compound, space group, functional, computed smallest direct gap [eV], computed E_gap with SO coupling [eV]
C5H11NO5, Cc, HSE, 6.96, 6.93